Computed values

## PbWS4 (space group I41/a), (001) surface, 3.9 Å film
GGA-PBEsol results
mean distance to the nearest neighbour: 2.314 Å
distance between the film's outermost nuclei: 2.582 Å
shortest distance between two atoms: 2.201 Å

## TiTaSi4 (space group F222), (110) surface, 6.2 Å film
GGA-PBEsol results
mean distance to the nearest neighbour: 2.443 Å
distance between the film's outermost nuclei: 5.545 Å
shortest distance between two atoms: 2.375 Å